Calculated properties

## InGa3N3As (P3m1)
hybrid DFT (HSE06) results
calculated band gap: 0.00 eV

## tetragonal YRuPdSi2 (I-4m2, no. 119)
DFT (PBEsol) results
lowest optical phonon at the zone centre (negative if imaginary): 133.9 cm⁻¹
resistivity from phonons at 300 K (in the basal plane): 26.37 μΩ cm
resistivity from phonons at 300 K (along c): 13.11 μΩ cm
electron-phonon coupling constant λ: 0.308
electrons' mean free path at 300 K: 8.803 nm